According to LAK on r²SCAN geometries, an O atom (bonded to 2 In and 2 Ga; 2.80 Å from the defect) at interstitial H (charge -1; as H on metal; nearest metals Ga at 1.6 Å, Ga at 2.0 Å, Ga at 2.8 Å, In at 3.2 Å and In at 3.2 Å) in amorphous In-Ga oxide (In:Ga = 1:1) (remark: such values missed their lab check; a learned potential made the glass; usually not the lowest form at this charge) has a C_Q(¹⁷O) of 3.04 MHz.
At the r²SCAN+rVV10 with HSE06 band edges level, vanadium on the antimony site in rhombohedral antimony telluride (remark: a further charge may be stable; this method missed its lab check) shows a q_max (stable charge states) of 0.00 e and a minimum stable charge state of -1 e.
At the PBEsol on rescaled r²SCAN geometries level, a freestanding 1.16 nm thick membrane with (100) surface orientation, made of iridium (Ir) (Fm-3m) (6 layers of atoms, upper face decorated with ordered chlorine adatoms (6.7 nm⁻²), J ∥ [001], T = 300 K) (remark: not checked against measurements) shows a Sharvin conductance per unit width of 19.0 G₀/nm, a Sharvin conductance per unit area of 1.28 ×10¹⁵ S/m², a ballistic conductance per area normalized to the bulk value of 0.621, an electrical conductivity normalized to the bulk value for the same constant relaxation time of 0.396 and a ballistic conductance normalized to the clean-film value in the same crystallographic direction of 0.724.
At the one-shot HSE06 on r²SCAN+rVV10 orbitals and geometries level, a free-standing (101) slab of tetragonal (P42/nmc) HfO2 with 6 cation layers (orientation given for a 3.6 × 3.6 × 5.2 Å bulk cell, uncapped, lanthanum doping in the outermost cation plane, 2 La in place of Hf with 1 oxygen vacancy per 45 Å² cell) (remark: the same calculation in r2SCAN+rVV10 missed its lab check; the doped film is only metastable; includes the doped film's leaving its phase with the dopants in the middle) shows a seg. energy w.r.t. mid-film (negative means favorable) of -0.481 eV per La.
At the B2GP-PLYP-D3(BJ)//ωB97X-D3(BJ) level, the gas-phase dissociative electron attachment e⁻ + Ta(NtBu)H → TaH + NtBu⁻ (remark: not checked against measurements; a ground state's spin is unsure; lacks the spin-orbit correction) shows an Eth (thermochemical, 0 K) of 6.23 eV.
According to HSE06 on r²SCAN geometries, a Zn atom (bonded to 3 O; to 4 O without the defect; 2.01 Å from the defect) at an O vacancy (charge 0; the missing O was bonded to 1 Ga and 2 Zn; nearest metals Ga at 1.5 Å, Zn at 1.6 Å, Zn at 2.0 Å, Ga at 3.1 Å and Zn at 3.6 Å) in amorphous gallium-zinc oxide (1:2 Ga:Zn) (remark: such values missed their lab check; a learned potential made the glass) has a zinc-67 quadrupolar coupling C_Q of 28.8 MHz.
At the transition-state theory on r²SCAN+rVV10 level, MoO2Br2 adsorbed on a full inhibitor layer of bis(dimethylamino)dimethylsilane (bound by SiMe2(NMe2)2 + H* → SiC4H12N* + C2H7N; 1.8 per nm²), less one molecule per cell, on amorphous Al2O3 with 7.2 OH/nm² (at a gas pressure of 10 Pa, in a 1.11 nm² simulation cell) (remark: not checked against measurements; one patch of a glass that a learned potential made; the slab has a lower form; with estimated vibrations) shows a log10 of the equilibrium fractional coverage by the intact molecule at 400 °C, ignoring reactions of -3.0.
At the rev-vdW-DF2//r²SCAN+rVV10 level, the reaction O-[C4H12NSi]* + Hf(NEtMe)4 → O-Hf(NEtMe)3* + [C4H12NSi]NEtMe (Hf(NEtMe)4 = tetrakis(ethylmethylamido)hafnium) at a full inhibitor layer of bis(dimethylamino)dimethylsilane (bound by SiMe2(NMe2)2 + H* → SiC4H12N* + C2H7N; 1.7 per nm²) on amorphous HfO2 with 6.7 OH per nm² (1.19 nm² cell) (remark: not checked against measurements; a higher saddle may lie on the way; from a constrained structure, not a true saddle; one patch of a glass that a learned potential made; other bonds change too; the true top may be higher) shows a saddle-point energy relative to the isolated reactants of 1.08 eV and a reaction barrier from the adsorbed state of 1.93 eV.
At the DFT (r2SCAN) level, a Ga atom (bonded to 4 O at 1.83 to 1.97 Å) in amorphous multicomponent oxide with In, Ga and Zn cations in a mole ratio of 2:1:2 (undefected host, quenched structure no. 3) (remark: such values missed their lab check; a learned potential made the glass) shows a quadrupole interaction constant C_Q of the ⁷¹Ga nucleus of 26.5 MHz and an asymmetry ηQ of the quadrupole coupling tensor of 0.77.
According to transition-state theory on r²SCAN+rVV10, the reaction Si-O + NH3 → Si-NH2 + H-O of one molecule with one Si-O bond in borophosphosilicate glass with three B and two P to 14 Si (modelled as Si28B6P4O75) (at one 1.65 Å bond picked for a low product, with the attacked Si bonded to 4 O, and the leaving O to 1 P and 1 Si at an angle of 137° to the bond) (remark: not checked against measurements; the glass is a bond-switching model; rough, as the saddle's unstable mode wasn't resolved; no tunnelling or back reaction) has a log10 of the attempt frequency in s⁻¹ at 25 °C, including the zero-point energy factor of 13.3, a decadic logarithm of the rate coefficient in s⁻¹ for a molecule in the site neighbouring the bond at 400 °C of 6.1, a decadic logarithm of the rate in s⁻¹, normalised per bond, with the dissolved molecules in equilibrium with 1 bar of gas at 400 °C of -1.0, a log10 of the attempt frequency in s⁻¹ at 400 °C, including the zero-point energy factor of 13.0, a decadic logarithm of the rate coefficient in s⁻¹ for a molecule in the site neighbouring the bond at 900 °C of 8.9 and a decadic logarithm of the rate in s⁻¹, normalised per bond, with the dissolved molecules in equilibrium with 1 bar of gas at 900 °C of 1.4.
At the RPBE on r²SCAN+rVV10 geometries level, Mo single atom + 2 V_S2 (adjacent columns) in free-standing 1H-WS2 monolayer (remark: the same calculation in r2SCAN+rVV10 missed its lab check) shows a depth of the deepest binding site below the free-atom energy (positive if bound) of 3.66 eV, an energy of the transition state for crossing the sheet, with the free atom as zero of -1.22 eV, a ΔE_min (ref. adatom on pristine sheet) of -3.35 eV and an energy at the through-sheet saddle point with respect to an adatom on the defect-free sheet of -0.91 eV.
According to rev-vdW-DF2 on r²SCAN+rVV10 geometries, one H2 molecule in amorphous TiO2 (at one cell's lowest site, centred 2.33 Å from the nearest atom of the undisturbed glass, closest contact H to O 2.35 Å) (remark: not checked against measurements; a learned potential made the glass) has an E(host + dissolved gas) − E(host) − E(free gas) of 0.25 eV.
At the r²SCAN + defect scattering theory level, Ni2Si (Pnma) (remark: not checked against measurements) shows a residual resistivity per at.% excess Ni in the dilute limit, with Ni_Si antisite defects of 18.8 μΩ cm and an off-stoichiometry residual resistivity coefficient per at.% Si excess at low defect concentration, for V_Ni vacancies on the 4c site with shortest bond to Si (2.29 Å) of 30.0 μΩ cm.
According to r²SCAN + transition-state theory, H_i defect in amorphous In-Ga-Zn oxide, cation ratio In:Ga:Zn = 1:3:6 (154-atom model no. 2) (remark: a learned potential made the glass; the activation energy is too high, to judge by measurements) has an Ea of defect diffusion in charge state +1, 100–400 °C of 1.24 eV and a log10 of the diffusion pre-exponential factor D0 in cm²/s, charge state +1, 100 to 400 °C of -0.8.
According to PBE0-D3(BJ)//ωB97X-D3(BJ), the gas-phase dissociative ionization e⁻ + MgCl(SMe) → MgCl⁺ + SMe + 2 e⁻ (remark: not checked against measurements) has an Eth (thermochemical, 0 K) of 10.86 eV.
At the PBEsol on r²SCAN geometries level, amorphous HfSiO4 with one added Rh atom (EF − E_VBM = Eg/2) (remark: not checked against measurements; a learned potential made the glass) shows a stable charge state q of 0.00 e.
According to ωB97M-V//PBE0-D3(BJ), the gas-phase reaction ZnCl(OSiMe3) → ZnCl + OSiMe3 (remark: not checked against measurements; unsure, as CCSD(T) disagrees) has an enthalpy of bond dissociation at 298 K of 420.6 kJ/mol, a ΔGr at 298 K and 1 bar of 373 kJ/mol, a ΔGr at 500 K and 1 bar of 339 kJ/mol and a ΔGr at 700 K and 1 bar of 305 kJ/mol.
At the HSE06 on r²SCAN geometries level, an O atom (bonded to 1 In, 1 Ga and 1 Zn; 2.63 Å from the defect) at an O vacancy holding one H (charge +1; as H on metal; the missing O was bonded to 2 In, 1 Ga and 1 Zn; nearest metals Ga at 1.8 Å, In at 2.2 Å, In at 2.6 Å, Zn at 3.6 Å and Zn at 3.7 Å) in reduced-density amorphous InGaZnO4 (ρ = 5.53 g cm⁻³) (remark: such values missed their lab check; a learned potential made the glass; includes a lasting rearrangement of the glass) shows a C_Q(¹⁷O) of 5.08 MHz.
At the LAK level, an O vacancy in an O-enriched stack of amorphous SiO2 between W(110) electrodes, 1.8 extra O per nm² (2-fold Si-coordinated site in a-SiO2, 7.5 Å from the electrode's outermost plane at interface 1, 8.8×10¹³ cm⁻²) (remark: one site in one model; includes a wider rearrangement of the stack; not checked against measurements) shows an E_form (EF = electrode Fermi level, μ referenced to molecular O2) of 5.66 eV, a scavenging energy for moving this site's O to an interstitial site inside the electrode (negative = favourable) of 6.37 eV and an energy to move O from this site to the nearer interface (negative if favorable) of 1.54 eV.
According to rev-vdW-DF2, decomposition of adsorbed Mo(C6H6)(CO)2 to adsorbed Mo(C6H6)(CO) and adsorbed CO on the Mo(110) surface (remark: this method missed its lab check; the saddle has no imaginary mode on a rigid slab; the barrier may be too low, as DFT didn't follow the whole path) has an activation energy (Ea) relative to the adsorbed reactant state of 0.61 eV.
At the LAK on r²SCAN geometries level, an O atom (bonded to 3 In; 3.20 Å from the defect) at interstitial H (charge -1; as a hydroxyl; nearest metals Ga at 2.3 Å, In at 2.5 Å, In at 2.5 Å, In at 2.8 Å and Ga at 2.9 Å) in amorphous In-Ga-Zn oxide (In:Ga:Zn = 3:1:1) (remark: such values missed their lab check; a learned potential made the glass; it may ionize in a larger cell; metals trap two of the electrons, and in HSE06 such forms are almost never as stable as charge +1; includes a lasting rearrangement of the glass) shows a C_Q(¹⁷O) of 4.98 MHz.
According to RPBE on rescaled r²SCAN geometries, an unsupported Ø 1.48 nm nanowire with [100] axial orientation, made of copper dialuminide (CuAl2) (I4/mcm) (72-atom Al48Cu24 repeat unit) (remark: not checked against measurements; partly reconstructed from the ideal cut) has an E − E_bulk per atom at 0 K of 0.294 eV atom⁻¹ and an excess energy per unit nominal surface area at 0 K of 1.17 J/m^2.
According to RPBE//r²SCAN+rVV10, the reaction H2(g) + Br* → H* + HBr(g) (exchange with a surface group; the two bonds swap partners) at a surface Ge atom on bromine-terminated Ge(111) surface (1.25 nm² slab cell) (remark: not checked against measurements; a higher saddle may lie on the way) has an energy barrier measured from the adsorbed state of 1.28 eV, an energy of the transition state above the separated reactants of 2.26 eV, a ΔE‡_rev (adsorbed products) of 1.91 eV and an overall barrier height, largest energy difference between any state and a later, higher one, counting desorption of 2.26 eV.
At the DFT (LDA) level, polar orthorhombic (Pca21) Hf0.5Zr0.5O2 with In on 12.5% of the cation sites and Ta on 12.5% of the cation sites (stress-free, one quasi-random Hf12Zr12In4Ta4O64 cell) (remark: not checked against measurements) shows a direction-averaged optical permittivity of 5.41.
At the r²SCAN+rVV10//rev-vdW-DF2 level, the Rh(211) surface reaction step RhCl(CO)2(s) + BH2(s) → Rh(CO)2(s) + BH2Cl(s), with (s) denoting an adsorbed surface species (remark: this method puts whole depositions too far uphill; the slab's lower magnetic state isn't used) shows a reaction energy with each species adsorbed separately of 0.21 eV.
At the r²SCAN on HSE06 geometries level, a complex of the oxygen self-interstitial and hydrogen at an interstitial site in alpha-quartz silica (charge 0, spin 1/2, about C1 symmetry, nucleus: Si with 4 O at 1.59 to 1.63 Å, 3.14 Å from the atom with the most spin) (remark: the isotropic part lacks core polarization) shows a ²⁹Si isotropic hf coupling (Axx + Ayy + Azz)/3 of 2.47 MHz and an anisotropic ²⁹Si hyperfine constant b (A∥ = a + 2b) of 0.37 MHz.
According to r²SCAN ΔSCF on r²SCAN+rVV10 geometries, a C atom (bonded to 3 H and N; one of 6 alike) of intact adsorbed SiH(NMe2)3 on clean (010)-oriented NiSi surface (Pnma convention, b shorter than a and c) (areal coverage of 0.89 per square nanometer) (remark: not checked against measurements; the thin slab distorts; the surface is metastable, as it has a lower form; at best metastable, as a reacted form is lower; the hole is probably overscreened in this small cell; a charge-transfer final state, so the main line may lie higher) has a C 1s core-level shift relative to C bonded to 3 H and N in gas-phase SiH(NMe2)3, with the work function of the adsorbate-free surface added of 0.29 eV and a final-state (screening) part of the C 1s shift (relative to C bonded to 3 H and N in gaseous SiH(NMe2)3, after adding the adsorbate-free surface's work function) of -1.18 eV.
At the DFT (r2SCAN) level, an O atom (neighbours Ga at 1.82 Å (which has 4 O), Zn at 2.04 Å (3 O), In at 2.10 Å (5 O); 2.38 Å from the defect) at an O vacancy (charge +2; the missing O was bonded to 2 In, 1 Ga and 1 Zn; nearest metals Zn at 1.8 Å, Ga at 2.5 Å, In at 2.6 Å, In at 2.7 Å and Zn at 3.5 Å) in amorphous multicomponent oxide with In, Ga and Zn cations in a mole ratio of 4:2:3 (remark: not checked against measurements; a learned potential made the glass; the structure isn't a minimum in HSE06; without the cell's charged background, about 0.2 eV higher per unit of positive charge; with the core hole its sign may differ) shows an initial-state O 1s core-level binding energy shift relative to the O average in the defect-free film of 0.20 eV and an O 1s binding energy shift in the initial-state approximation, relative to the same atom without the defect of 0.76 eV.
At the a collision-limit estimate on ωB97M-V//PBE0-D3(BJ) level, the gas-phase reaction BiMe2(CF3) → BiMe2 + CF3 (remark: not checked against measurements) shows a log10 of the upper limit to the high-pressure-limit rate constant (s⁻¹) at 200 °C of -6.3, a log10 of the upper limit to the high-pressure-limit rate constant (s⁻¹) at 300 °C of -2.0 and a log10 of the upper limit to the high-pressure-limit rate constant (s⁻¹) at 400 °C of 1.0.
According to ωB97X-D3(BJ), gaseous ScCl3 (name: scandium trichloride) has a harmonic frequency 1 of 6 (lowest to highest) of 74 cm-1, a harmonic frequency 2 of 6 (lowest to highest) of 94 cm-1, a harmonic frequency 3 of 6 (lowest to highest) of 97 cm-1, a harmonic frequency 4 of 6 (lowest to highest) of 361 cm-1, a harmonic frequency 5 of 6 (lowest to highest) of 493 cm-1 and a harmonic frequency 6 of 6 (lowest to highest) of 494 cm-1.
According to optB88-vdW//rev-vdW-DF2, an adlayer of atomic C on W(110) (1.14 nm² cell) (remark: lies above a mixture of thinner and denser layers in rev-vdW-DF2) has a ΔEf per adsorbate at 5.3 nm^-2 vs. CH4(g) and H2(g), mean of 0.88 eV.
According to LAK, O_i in a supercell of amorphous Al2O3 between TiN(001) electrode slabs (at a depth of 2.5 Å into the electrode from interface 1, 8.6×10¹³ cm⁻²) (remark: one site in one model; the defect moves or rebonds away from this site; includes a wider rearrangement of the stack; only its sign was checked against measurements) has an electron Schottky barrier shift (positive if the effective work function rises) of -0.09 eV.